Within r²SCAN+rVV10, the band of the symmetric N-C stretch of CH3 bonded to N (mixed with the rock of CH3 bonded to N; 3 modes per cell) at the reacting site after the step O-H* + Hf(NMe2)4 → O-Hf(NMe2)3* + HNMe2 on AlN(10-10) surface with each top-layer Al capped by one OH and each top-layer N by one H (cell area 0.9 nm²) (remark: noisy force constants; the product may have lower forms) is found to have a longitudinal interatomic force constant (Cartesian IFC) of the bond of 20.3 eV/Å² and a weight of the assigned motion in the band of 74 %. Within r²SCAN+rVV10, the band of the Ga-O stretch of O bonded to Ga, In and Zn (mixed with the Zn-O stretch of O bonded to two Ga and two Zn; one mode per cell) at the reacting site after the step O-H* + ZnEt2 → O-ZnEt* + C2H6 on amorphous InGaZnO4 with 6.9 OH/nm² (cell area 1.2 nm²) (remark: one small patch, and a learned potential made the glass; noisy force constants; the product may have lower forms) is found to have a longitudinal interatomic force constant (Cartesian IFC) of the bond of 9.9 eV/Å².